Computed values

Calculations on the Ni-Pd-Pt compound Ni5Pd5Pt2 [C2/m, #12] with DFT-HSE06 yield a calculated band gap of 0.00 eV.
With r2SCAN+U, we obtain for NiSbBO5 [C2/c, #15] a mean Bader charge (Ni) of 1.37 e, a mean Bader charge (Sb) of 3.15 e, a mean Bader charge (B) of 2.43 e and a mean Bader charge (O) of -1.39 e.
With DFT-r2SCAN, we obtain for lithium uranium selenide (Li5USe5) [C2/m, #12] an energy above hull of 38 meV/atom, a cohesive energy of 3.75 eV/atom, a density of 4.36 g/cm³ and a formation energy with spin-orbit coupling of -1.400 eV/atom.
With DFT-r2SCAN, we obtain for scandium indium fluoride (ScIn3F6) [Fmmm, #69] a nearest neighbours (Sc–F) of 2.00 Å and a nearest neighbours (In–F) of 2.51 Å.
With r2SCAN+rVV10, we obtain for Tl2(C2H2O4)(C2O4) [P2_1/c, #14] a mean Bader basin volume (Tl) of 27.4 Å³, a mean Bader basin volume (H) of 1.2 Å³, a mean Bader basin volume (C) of 4.4 Å³ and a mean Bader basin volume (O) of 15.0 Å³.
Calculations on cesium tin arsenide (Cs2SnAs) [Pbcm, #57] with r2SCAN+rVV10 yield an energy of formation of -0.57 eV per atom.
Calculations on barium iridium fluoride (BaIr2F12) [P-1, #2] with r2SCAN+rVV10 yield an energy of formation of -2.24 eV per atom.
With DFT-r2SCAN, we obtain for lead hafnium oxide (PbHf3O8) [P2, #3] a mean Bader charge (Pb) of 2.22 e, a mean Bader charge (Hf) of 2.75 e and a mean Bader charge (O) of -1.31 e.